DFT results

DFT (PBEsol) predicts that tetragonal Sr2CuFeO3Se (space group #129) has a V/N of 15.0 Å³/atom.
r²SCAN+D3(BJ) predicts that hexagonal xenon (space group #194) (at 8 GPa) has a V/N of 37.0 Å³/atom.
r2SCAN meta-GGA predicts that monoclinic Sc-Au-Zn compound ScAu6Zn (space group #12) (C2/m order) (remark: doubtful: it includes the strain energy of another functional's geometry) has a formation energy of -0.31 eV/atom.
DFT (PBEsol) gives ZnHgSSe (space group P3m1) (-1.5% biaxial strain in the (10-10) plane) (remark: doubtful: the gap is so narrow that the bands may be inverted) a hole conductivity effective mass (directional harmonic mean) of 0.111 m_0.